compound  space group  case  functional  remark  result
MgAl2Se4  R-3m  interstitial Se, in the growth that favours it most  r2SCAN+rVV10 with HSE06 band edges  further charges may be stable  midgap formation energy 1.68 eV
Sr₄IrO₆  R-3c  neutral strontium vacancy, site 6a at 0 0 0.25, Sr-rich  r²SCAN  -  E_form 4.8 eV
Bi₁₀O₁₂(SeO₄)₃  C2  zirconium on the bismuth site, site 4c at 0.08 0.5 0.59, in equilibrium with the phases into which the crystal would decompose  r2SCAN with HSE06 band edges  -  midgap formation energy 1.19 eV
B-type Sc2O3  C2/m  Mg on Sc's site, site 4i at 0.47 0 0.18  HSE  -  (+/−) CTL above the VBM 0.75 eV; (+/−) CTL below the CBM 4.48 eV
Sr2InNbO6  P21/c  Mg on In's site  r2SCAN with HSE06 band edges  further charges may be stable  ZPL position for electron capture by a center of charge 0 4.36 eV; Franck–Condon shift for electron capture at charge 0 1.24 eV; mean phonon energy ħω for electron capture at q = 0 51 meV; lower-bound estimate of the Huang–Rhys parameter S for electron trapping in charge state 0 24.5; classical nonradiative multiphonon (NMP) barrier for electron capture in charge state 0 1.95 eV; peak emission energy E_em for electron capture at charge 0 (if radiative) 3.12 eV
LaAuGe (10-10) surface  P6₃mc  terminated by Au (out of AuGe), with Ge (out of AuGe) and 2 La beneath  r²SCAN  -  surface relaxation Δz of the outer Au atoms (relative to the slab center, outward positive) -0.40 Å
AmBr₂F  Cm  -  r2SCAN+rVV10  -  magnetization M 0.0 μB per atom
YLaO₃  Ia-3  chemically disordered alloy  r²SCAN  -  enthalpy of mixing 25.1 meV/atom; regular-solution interaction parameter 0.251 eV per shared site; volumetric mass density 5.52 g cm⁻³; V/V_Vegard − 1 -0.1 %